Calculated properties

Ta2NbSi6 (tantalum niobium silicide) (C222, No. 21)
functional: GGA-PBE
mean bond length at the Nb site for 10-fold coordination: 2.713 Å